crystal; space group; case; functional; remark; result
CdMnSe2; Cm; -; mBJ; -; largest on-site spin moment 4.242 μB
MnGaNO; Pca21; on the lattice of ZnGaNO; PBEsol; -; "largest on-site spin moment 4.310 μB; median of the optical transition energies 5.684 eV"
VBO3; R-3; -; r2SCAN; not the ground state; largest on-site spin moment 1.833 μB
CsCrTeO6; P312; under 5 GPa; PBEsol; -; largest on-site spin moment 0.978 μB
MnPtTe; R3m; [1-100] axis strained by -1.5%, remaining dimensions unchanged; HSE06; -; largest on-site spin moment 4.410 μB
hexagonal U3O8; -; -; PBEsol; -; largest on-site spin moment 0.565 μB
Cr3IrN; Pm-3m; -; HSE12s; doubtful: the run may have ended in a false, metastable or unconverged electronic or spin state; largest on-site spin moment 0.711 μB
BiGa2FeO6; R3; -; PBEsol+U; not the ground state; largest on-site spin moment 4.136 μB
TlFeCl6; R-3; -; SCAN; -; largest on-site spin moment 3.947 μB
Pb4MnSe2Te3; I4mm; -1.2% biaxial strain in the (001) plane; HSE06; not the ground state; "largest on-site spin moment 4.662 μB; E_strained − E_unstrained 3.410 meV atom⁻¹; half-trace of the in-plane stress tensor (compression negative) -1.523 GPa"
C10H22MnN4O16P4; P-1; under 2.5 GPa; rev-vdW-DF2+U; -; largest on-site spin moment 4.657 μB
SrNi2O6; P-31m; in the unit cell of SrPt2O6; HSE12; -; largest on-site spin moment 0.984 μB